First-principles data

At the HSE12s level, Cu2Co2NbTa in No. 8 shows a DOS within ~0.4 eV of E_F of 0.823 states/eV per atom.

According to PET-MAD-S 1.6 (machine-learned potential), GaAuSr4(110) surface in No. 123 (10.9 Å film) has a γ_surf of 0.5 J m-2.

At the vdW-DF-cx level, a neutral cadmium vacancy defect (Vac_Cd) in HgCdRbCsSb2 in No. 156 (24-atom cell, from the pure elements) (remark: doubtful: it includes the strain energy of another functional's geometry) shows a defect formation energy of 1.4 eV.

At the BLYP level, a neutral zinc-on-aluminum antisite (Zn_Al) in AlZn3 in No. 123 (32-atom cell) shows a DOS within ~0.4 eV of E_F of 0.296 states/eV per atom.

At the HSE06 level, the (100) surface of CaIrSn3 in I4mm (9.5 Å film) shows a work function Φ of 4.0 eV.

According to r²SCAN, Ba2SeH2(10-11) surface in No. 164 (10.4 Å film) has a VBM depth below vacuum of 3.0 eV.

According to HSE06, ZnFeTa4(101) surface in No. 124 (3.9 Å film) has a work function Φ of 4.2 eV.

According to r2SCAN+D4, Ba6Au3SbAs2 in Immm has an average volume per atom of 32 Å³/atom.

At the r²SCAN level, zinc-site aluminum (Al_Zn) (8-fold site) in Zn9Cu2Ca in No. 191 (1 in 27) shows a unit-cell edge length a of 8.246 Å, a length of lattice vector c of 3.151 Å, an average of the 8 shortest interatomic distances from the doping site of 2.708 Å and a relative variation of the volume per atom of 0.448 %.

According to rVV10, a sheet of Sn3ZnO4 in Amm2 (2 layers) has a CBM effective mass of 0.50 m_0.

At the PET-MAD-S 1.6 (machine-learned potential) level, dihafnium silicide (Hf2Si) in No. 189 shows a bulk modulus B_0 of 129 GPa.

At the PBEsol+DMFT level, SnNi6Se2 in No. 107 shows a maximum PM-phase persistent d-shell moment of 0.270 μB, a largest instantaneous d-electron local moment of 1.028 μB and a quasiparticle mass renormalization of 1.620.